At the ωB97X-D3(BJ) level, the gas-phase oxidative addition Rh(EtCp) + SiH2Cl2 → Rh(SiH2Cl)(EtCp)Cl shows a Hirshfeld charge on the Rh in the product of 0.28 e.
At the ωB97X-D3(BJ) level, the gas-phase oxidative addition Rh(EtCp)(CO) + NH3 → RhH(EtCp)(NH2)(CO) shows a Hirshfeld charge on the Rh in the product of 0.36 e.